rev-vdW-DF2 predicts that Sr2MgS3 (P-3m1) has an elastic stiffness c13 of 38.31 GPa, an elastic stiffness c33 of 103.1 GPa, an elastic stiffness c44 of 41.70 GPa, a Poisson's ratio (Hill) of 0.260, a polycrystalline longitudinal sound velocity of 5.461 km/s and an isotropic aggregate VS of 3.109 km/s.

HSE gives Zn6SSe2Te3 (Pm) a theoretical band gap of 1.93 eV.